Calculated properties

[HSE] trirutile-type nickel antimonate: HSE06 integrated intensity of the strongest infrared band = 1926 km/mol per formula unit, volume-normalised total infrared band strength at the HSE06 level = 64.38 km/mol per Å³, strongest IR line intensity normalized to the sum of all IR intensities, calculated with HSE06 = 30 %, frequency of the highest optical mode at Γ calculated with the HSE06 hybrid functional, neglecting LO–TO splitting = 816 1/cm
[HSE] SnVO4 in Cmmm: HSE06 integrated intensity of the strongest infrared band = 2471 km/mol per formula unit, volume-normalised total infrared band strength at the HSE06 level = 134.46 km/mol per Å³, strongest IR line intensity normalized to the sum of all IR intensities, calculated with HSE06 = 28 %, frequency of the highest optical mode at Γ calculated with the HSE06 hybrid functional, neglecting LO–TO splitting = 809 1/cm
[HSE] Ba2F2Fe2OS2 in No. 139: HSE06 integrated intensity of the strongest infrared band = 1243 km/mol per formula unit, volume-normalised total infrared band strength at the HSE06 level = 24.47 km/mol per Å³, strongest IR line intensity normalized to the sum of all IR intensities, calculated with HSE06 = 31 %, frequency of the highest optical mode at Γ calculated with the HSE06 hybrid functional, neglecting LO–TO splitting = 418 1/cm
[HSE06+D3] Sb4S3 in Pnma (remark: relaxed again to an a axis 6% shorter than its try's): HSE06 integrated intensity of the strongest infrared band = 355 km/mol per formula unit, volume-normalised total infrared band strength at the HSE06 level = 9.76 km/mol per Å³, strongest IR line intensity normalized to the sum of all IR intensities, calculated with HSE06 = 19 %, frequency of the highest optical mode at Γ calculated with the HSE06 hybrid functional, neglecting LO–TO splitting = 350 1/cm
[HSE] SrFeTeO6 in C2: HSE06 integrated intensity of the strongest infrared band = 1421 km/mol per formula unit, volume-normalised total infrared band strength at the HSE06 level = 55.74 km/mol per Å³, strongest IR line intensity normalized to the sum of all IR intensities, calculated with HSE06 = 21 %, frequency of the highest optical mode at Γ calculated with the HSE06 hybrid functional, neglecting LO–TO splitting = 741 1/cm